DFT results

Within r2SCAN0, Ca16O48WZr15 [P-1] is found to have a cell volume per atom of 12.7 Å³/atom. A dilute Yb solute in N9ScTi9 [P-1] was studied in r2SCAN, where its ytterbium heat of solution equals -0.11 eV, its E_sol(Yb) at the solubility limit equals 0.34 eV and its V(cell with one Yb solute) − V(pristine cell) equals 3.7 Å³.